Simulation summary

bare TiN(100), 1,3-diisopropylimidazol-2-ylidene adsorbed, 1.16 nm² cell
functional: transition-state theory on r²SCAN+rVV10
remark: not checked against measurements; crowded by its periodic images
k_B T² d ln k_des/dT for molecular desorption at 250 °C: 1.68 eV
log10 of the prefactor of molecular desorption in s⁻¹ at 250 °C: 17.8
log10 of the rate constant for non-dissociative desorption in s⁻¹ at 150 °C: -2.3
log10 of the rate constant for non-dissociative desorption in s⁻¹ at 250 °C: 1.6
log10 of the rate constant for non-dissociative desorption in s⁻¹ at 350 °C: 4.2
log10 of the rate constant for non-dissociative desorption in s⁻¹ at 450 °C: 6.0